Within PBE, α-quartz SiO$_2$ [P3$_2$21, trigonal] (+2.4% (10-10) biaxial strain, out-of-plane dimension fixed) is found to have an average nearest-neighbor distance of 1.637 Å, a shortest Si–neighbor distance in the first coordination shell of 1.636 Å and a d$_{max}$ from Si to its first coordination shell of 1.641 Å.
hexagonal Lu$_2$O$_3$ (uniaxial ε_[0001] = +1.6%, ε$_⊥$ = 0) was studied in PBE, where its average nearest-neighbor distance equals 2.222 Å, its shortest Lu–neighbor distance in the first coordination shell equals 2.145 Å and its d$_{max}$ from Lu to its first coordination shell equals 2.530 Å.
CaSi$_2$ [P4$_1$32, cubic] (lattice parameters set to SrSi$_2$ values) was studied in PBEsol, where its average nearest-neighbor distance equals 2.661 Å and its average nearest-neighbor distance at the 8-coordinate Ca site equals 3.247 Å.
Within PBE, In$_2$Ga$_3$Al$_3$N$_8$ [Pm, monoclinic] ([001]–[010] shear strain: +1.12%) is found to have an average nearest-neighbor distance of 1.947 Å, a shortest In–neighbor distance in the first coordination shell of 2.085 Å and a d$_{max}$ from In to its first coordination shell of 2.208 Å.
CdSiAsCl [P3m1, trigonal] (lattice parameters set to CdSiSbCl values) was studied in rev-vdW-DF2, where its average nearest-neighbor distance equals 2.562 Å and its average As-site bond length (first coordination sphere) equals 2.613 Å.
Within r2SCAN, In$_5$P$_3$As$_2$ [Cm, monoclinic] (uniaxial ε_[010] = +2.4%, ε$_⊥$ = 0) is found to have an average nearest-neighbor distance of 2.588 Å, a shortest As–neighbor distance in the first coordination shell of 2.647 Å and a d$_{max}$ from As to its first coordination shell of 2.655 Å.
Mo3C2P [R32] (+2% biaxial strain in the (0001) plane, other dimensions held) was studied in PBE, where its average nearest-neighbor distance equals 2.262 Å, its shortest P–neighbor distance in the first coordination shell equals 2.366 Å and its d$_{max}$ from P to its first coordination shell equals 2.366 Å.
HfTi$_3$O$_8$ [P2, monoclinic] (uniaxial ε_[001] = +2%, ε$_⊥$ = 0) was studied in PBEsol, where its average nearest-neighbor distance equals 1.903 Å, its shortest O–neighbor distance in the first coordination shell equals 1.867 Å and its d$_{max}$ from O to its first coordination shell equals 2.154 Å.
SnGe9Si6 [P3m1] (+2.4% biaxial strain in the (0001) plane, other dimensions held) was studied in PBE, where its average nearest-neighbor distance equals 2.476 Å, its shortest Sn–neighbor distance in the first coordination shell equals 2.603 Å and its d$_{max}$ from Sn to its first coordination shell equals 2.650 Å.
Within PBE, cubic perovskite LaAlO$_3$ ([001]–[110] shear strain: +3.38%) is found to have an average nearest-neighbor distance of 2.058 Å, a shortest O–neighbor distance in the first coordination shell of 1.906 Å and a d$_{max}$ from O to its first coordination shell of 1.907 Å.
EuAu$_2$Sn [Fm-3m, cubic] (+2.4% (110) biaxial strain, out-of-plane dimension fixed) was studied in PBEsol, where its average nearest-neighbor distance equals 3.059 Å, its shortest Eu–neighbor distance in the first coordination shell equals 3.088 Å and its d$_{max}$ from Eu to its first coordination shell equals 3.098 Å.
Heusler LuCu2In [Fm-3m] (+1.5% shear strain between [110] and [001]) was studied in PBEsol, where its average nearest-neighbor distance equals 2.767 Å, its shortest In–neighbor distance in the first coordination shell equals 2.762 Å and its d$_{max}$ from In to its first coordination shell equals 2.821 Å.
Within PBEsol, Mg2Cd2Te3Se [C2] (-1.5% biaxial strain in the (001) plane, other dimensions held) is found to have an average nearest-neighbor distance of 2.649 Å, a shortest Se–neighbor distance in the first coordination shell of 2.551 Å and a d$_{max}$ from Se to its first coordination shell of 2.645 Å.
Pb$_2$ZrFeO$_6$ [Fm-3m, cubic] was studied in PBE (remark: doubtful), where its average nearest-neighbor distance equals 2.100 Å, its lattice constant a equals 7.978 Å and its average nearest-neighbor distance at the 12-coordinate Pb site equals 2.822 Å.
Mg$_3$Zn$_4$O$_7$ [Imm2, orthorhombic] ([010]–[100] shear strain: +0.75%) was studied in PBEsol, where its average nearest-neighbor distance equals 1.968 Å, its shortest Mg–neighbor distance in the first coordination shell equals 1.962 Å and its d$_{max}$ from Mg to its first coordination shell equals 1.975 Å.
Within PBE, Ga$_2$AlPAs$_2$ [I-4m2, tetragonal] (+3% (001) biaxial strain, out-of-plane dimension fixed) is found to have an average nearest-neighbor distance of 2.489 Å, a shortest P–neighbor distance in the first coordination shell of 2.464 Å and a d$_{max}$ from P to its first coordination shell of 2.464 Å.
Within PBE, RuIr$_3$O$_8$ [R-3, rhombohedral] (+3% (11-20) biaxial strain, out-of-plane dimension fixed) is found to have an average nearest-neighbor distance of 2.035 Å, a shortest O–neighbor distance in the first coordination shell of 2.016 Å and a d$_{max}$ from O to its first coordination shell of 2.076 Å.
Within PBE, PtPdSi [P3m1, trigonal] ([1-100]–[0001] shear strain: +3%) is found to have an average nearest-neighbor distance of 2.435 Å, a shortest Pt–neighbor distance in the first coordination shell of 2.409 Å and a d$_{max}$ from Pt to its first coordination shell of 2.497 Å.
Within LDA, Pb$_3$Ge$_8$C [Pm, monoclinic] (lattice parameters set to Sn$_3$Ge$_8$C values) is found to have an average nearest-neighbor distance of 2.330 Å and an average Pb-site bond length (first coordination sphere) of 2.678 Å.
Mo4S6SeTe [Pm] (+2.25% shear strain between [010] and [001]) was studied in PBE+D3(BJ), where its average nearest-neighbor distance equals 2.437 Å, its shortest Se–neighbor distance in the first coordination shell equals 2.521 Å and its d$_{max}$ from Se to its first coordination shell equals 2.524 Å.
Within PBE, a freestanding sheet of TiMoTe$_4$ is found to have an average nearest-neighbor distance of 2.756 Å, a z$_{max}$ − z$_{min}$ of the atomic positions of 4.178 Å, a lattice constant a of 3.360 Å, a lattice parameter b of 6.574 Å and an average nearest-neighbor distance at the 8-coordinate Ti site of 2.859 Å.
Within PBE, RbLaBi [I4/mmm, tetragonal] (lattice parameters set to KLaBi values) is found to have an average nearest-neighbor distance of 3.502 Å and an average nearest-neighbor distance at the 13-coordinate Rb site of 4.174 Å.
Within r2SCAN, Ga$_2$Sb$_3$N$_4$As [Imm2, orthorhombic] (lattice parameters set to Ga$_2$Al$_3$N$_4$As values) is found to have an average nearest-neighbor distance of 1.971 Å and an average Sb-site bond length (first coordination sphere) of 2.043 Å.
WMo$_3$Te$_8$ [Imm2, orthorhombic] (-2.4% (010) biaxial strain, out-of-plane dimension fixed) was studied in rVV10, where its average nearest-neighbor distance equals 2.748 Å, its shortest W–neighbor distance in the first coordination shell equals 2.750 Å and its d$_{max}$ from W to its first coordination shell equals 2.752 Å.